Calculated properties

PbAc2I2 in P-3m1
functional: r²SCAN+rVV10
magnetic moment per atom: 0.00 μB/atom

Fe13Ti7O30 in P1
functional: r²SCAN+U
magnetic moment per atom: 0.08 μB/atom

Ba3Ag4Sn4 in Immm
functional: DFT-r2SCAN
magnetic moment per atom: 0.00 μB/atom

AgIn3Sb2Te2 in Fmm2
functional: HSE06+D3
magnetic moment per atom: 0.00 μB/atom

Ni47Ge16Si in I4/mmm
functional: DFT-r2SCAN
magnetic moment per atom: 0.00 μB/atom

Nd3BiTe2 in Cmmm
functional: r²SCAN+rVV10
remark: 4f moments left out
magnetic moment per atom: 0.00 μB/atom

AgZnGaSe3 in Cm
functional: HSE06+D3
magnetic moment per atom: 0.00 μB/atom

Al2Ge2O7 in P-31m
functional: DFT-r2SCAN
magnetic moment per atom: 0.00 μB/atom

Co23Rh24PtAs24 in Pm
functional: DFT-r2SCAN
remark: the magnetic order is undecided
magnetic moment per atom: 0.27 μB/atom

Cu12Sb3AsS16 in Amm2
functional: DFT-HSE06
magnetic moment per atom: 0.00 μB/atom

HgZn2Te3 in Imm2
functional: r²SCAN+rVV10
magnetic moment per atom: 0.00 μB/atom

CuIn5Se4S4 in F-43m
functional: DFT-r2SCAN
magnetic moment per atom: 0.00 μB/atom

FeVTe2 in P21/c
functional: DFT-r2SCAN
remark: the magnetic order is undecided
magnetic moment per atom: 0.00 μB/atom

ZrMoC2 in P63/mmc
functional: DFT-r2SCAN
magnetic moment per atom: 0.00 μB/atom

Fe13Ir3 in Pm-3m
functional: DFT-r2SCAN
magnetic moment per atom: 2.43 μB/atom

Hf5O2N5 in C2/m
functional: DFT (LDA)
magnetic moment per atom: 0.00 μB/atom

ErRh6Ge4 in P-6m2
functional: DFT-r2SCAN
remark: 4f moments left out
magnetic moment per atom: 0.00 μB/atom

La2Hf3O9 in C2/m
functional: r²SCAN+rVV10
magnetic moment per atom: 0.00 μB/atom

CaTi5O11 in Pnma
functional: DFT-r2SCAN
magnetic moment per atom: 0.00 μB/atom

Ho5CoBi2 in Pnma
functional: r²SCAN+rVV10
remark: 4f moments left out
magnetic moment per atom: 0.03 μB/atom

ScGaO3 in C2/m
functional: DFT-HSE06
magnetic moment per atom: 0.00 μB/atom

NiIr7N16 in P1
functional: DFT-r2SCAN
magnetic moment per atom: 0.00 μB/atom

SiS in Cmcm
functional: r²SCAN+D4
magnetic moment per atom: 0.00 μB/atom

Mg14AgIn in P4/mmm
functional: DFT-r2SCAN
magnetic moment per atom: 0.00 μB/atom